First-principles data

cubic LiZnP (F-43m), start: r²SCAN by G0W0 from r2SCAN → lowest direct r2SCAN+G0W0 bandgap 2.68 eV, offset of the smallest direct gap above the band gap in G0W0 starting from r2SCAN 0.54 eV